At the PBE+U level, monoclinic NbGaMnO5 (C2/c) shows a largest on-site spin moment of 4.630 μ_B.

At the r2SCAN+D3(BJ) level, orthorhombic MgGeAs2 (Pna21) shows a min. optical phonon freq. at Γ (imag. as negative) of 56.15 1/cm.

According to PBE, a sheet of HfTe2 (+1% biaxial strain in its plane) has an electron work function of 4.7 eV.

At the HSE06@PBE level, tetragonal AlInO3 (I4/mcm) shows a calculated bandgap of 1.9 eV.